Simulation summary

1. Ba2YZrO6 (C2/m), -2.4% biaxial strain in the (001) plane: optB86b-vdW electronic DOS in a window of about ±0.2 eV centered on the Fermi energy 1.020 states/eV per atom
2. TaAl5 (Cm): hybrid DFT (HSE06) electronic DOS in a window of about ±0.2 eV centered on the Fermi energy 0.298 states/eV per atom
3. InIr7 (Fm-3m): LDA (VWN) (remark: doubtful) electronic DOS in a window of about ±0.2 eV centered on the Fermi energy 0.793 states/eV per atom
4. Ge4Ni2Pd (R-3m): AM05 electronic DOS in a window of about ±0.2 eV centered on the Fermi energy 0.346 states/eV per atom
5. InPd5 (P-62m): r2SCAN+rVV10 electronic DOS in a window of about ±0.2 eV centered on the Fermi energy 0.686 states/eV per atom
6. AgAl5 (P-62m): DFT (r2SCAN) electronic DOS in a window of about ±0.2 eV centered on the Fermi energy 0.381 states/eV per atom, orientationally averaged unscreened plasma frequency 9.861 eV, in-plane Drude plasma frequency 9.226 eV, c-axis Drude plasma frequency 11.02 eV, ⟨ρλ⟩ (orientational average) 6.832 10⁻¹⁶ Ω m², bulk resistivity × MFP, basal plane 7.609 10⁻¹⁶ Ω m²
7. CrNi (P4/mmm): DFT (r2SCAN) electronic DOS in a window of about ±0.2 eV centered on the Fermi energy 1.198 states/eV per atom, Fermi velocity averaged over the Fermi surface 2.752 10⁵ m/s
8. AgAu3Bi2 (I4/mmm): r2SCAN+SOC electronic DOS in a window of about ±0.2 eV centered on the Fermi energy 0.427 states/eV per atom
9. MnTa2V2W (P4mm): LDA (VWN) electronic DOS in a window of about ±0.2 eV centered on the Fermi energy 0.788 states/eV per atom
10. HfIr4Ti3Y2 (C222), +1.6% uniaxial strain along [100]: r2SCAN+SOC electronic DOS in a window of about ±0.2 eV centered on the Fermi energy 0.885 states/eV per atom, strain energy 1.980 meV/atom, uniaxial normal stress (compression negative) 2.116 GPa
11. InNb5 (P4/mmm), +3.6% biaxial strain in the (001) plane: DFT-PBEsol electronic DOS in a window of about ±0.2 eV centered on the Fermi energy 0.764 states/eV per atom, strain energy 37.18 meV/atom, mean in-plane stress (negative in compression) 8.870 GPa
12. Bi2MgNi2Y (P-3m1): DFT (r2SCAN) electronic DOS in a window of about ±0.2 eV centered on the Fermi energy 0.433 states/eV per atom
13. O5Os2 (C2/m): DFT-PBEsol electronic DOS in a window of about ±0.2 eV centered on the Fermi energy 0.354 states/eV per atom
14. Ta5Si (R-3m): N12-SX electronic DOS in a window of about ±0.2 eV centered on the Fermi energy 0.499 states/eV per atom
15. AlAuF6 (R-3): SOGGA11 (remark: doubtful: a missing or small moment may come from starting with too little spin, or none) electronic DOS in a window of about ±0.2 eV centered on the Fermi energy 1.190 states/eV per atom
16. Au2Ti (I4/mmm), -1.2% biaxial strain in the (100) plane: hybrid DFT (HSE06) electronic DOS in a window of about ±0.2 eV centered on the Fermi energy 0.323 states/eV per atom, spin polarization near E_F 33.61 %, highest spin moment of any atom 0.696 μ_B, strain energy 0.524 meV/atom, mean in-plane stress (negative in compression) -0.624 GPa
17. La4PSn (P4/mmm): HSE12+SOC electronic DOS in a window of about ±0.2 eV centered on the Fermi energy 0.537 states/eV per atom
18. GaInTe (P3m1), -1% uniaxial strain along [0001]: DFT (LDA) electronic DOS in a window of about ±0.2 eV centered on the Fermi energy 0.317 states/eV per atom, Fermi velocity averaged over the Fermi surface 7.680 10⁵ m/s, strain energy 0.189 meV/atom, uniaxial normal stress (compression negative) -0.243 GPa
19. fluorite-type AuIn2: HISS electronic DOS in a window of about ±0.2 eV centered on the Fermi energy 0.288 states/eV per atom, Fermi velocity averaged over the Fermi surface 14.29 10⁵ m/s
20. CuZn6Zr2 (P6/mmm): hybrid DFT (HSE06) electronic DOS in a window of about ±0.2 eV centered on the Fermi energy 0.384 states/eV per atom
21. Cr2Ni (Fd-3m), on the lattice of Cr2Ir: hybrid DFT (HSE06) electronic DOS in a window of about ±0.2 eV centered on the Fermi energy 0.531 states/eV per atom, spin polarization near E_F 19.96 %, highest spin moment of any atom 0.585 μ_B
22. Mo3Rh (Pm-3n): WC electronic DOS in a window of about ±0.2 eV centered on the Fermi energy 1.343 states/eV per atom
23. Pt2Te (P63/mmc), +4.5% uniaxial strain along [1-100]: DFT (r2SCAN) electronic DOS in a window of about ±0.2 eV centered on the Fermi energy 0.485 states/eV per atom, strain energy 12.01 meV/atom, uniaxial normal stress (compression negative) 4.559 GPa
24. BaSrZn4 (Imm2): rev-vdW-DF2 electronic DOS in a window of about ±0.2 eV centered on the Fermi energy 0.623 states/eV per atom
25. InSr4Zn (P4/mmm), +1.2% uniaxial strain along [001]: DFT (r2SCAN) electronic DOS in a window of about ±0.2 eV centered on the Fermi energy 0.779 states/eV per atom, strain energy 0.526 meV/atom, uniaxial normal stress (compression negative) 0.300 GPa
26. GeSi2Sn (P3m1): OFR2 electronic DOS in a window of about ±0.2 eV centered on the Fermi energy 0.094 states/eV per atom
27. CN3RuTi3 (Pmm2): DFT (LDA) electronic DOS in a window of about ±0.2 eV centered on the Fermi energy 0.326 states/eV per atom
28. MgSn (P-6m2): DFT-PBEsol electronic DOS in a window of about ±0.2 eV centered on the Fermi energy 0.455 states/eV per atom, orientationally averaged unscreened plasma frequency 9.578 eV, in-plane Drude plasma frequency 9.877 eV, c-axis Drude plasma frequency 8.951 eV, ⟨ρλ⟩ (orientational average) 7.441 10⁻¹⁶ Ω m², bulk resistivity × MFP, basal plane 7.176 10⁻¹⁶ Ω m²
29. AsCaRu (P-6m2): MS2 electronic DOS in a window of about ±0.2 eV centered on the Fermi energy 0.875 states/eV per atom
30. C2CrMoTiV (P4mm): vdW-DF3-opt1 electronic DOS in a window of about ±0.2 eV centered on the Fermi energy 0.461 states/eV per atom
31. Al4AsN2P (P-42m): hybrid DFT (HSE06) electronic DOS in a window of about ±0.2 eV centered on the Fermi energy 0.071 states/eV per atom
32. Cu2GeTe3 (Imm2), -2.25% uniaxial strain along [001], other dimensions held: HISS electronic DOS in a window of about ±0.2 eV centered on the Fermi energy 0.032 states/eV per atom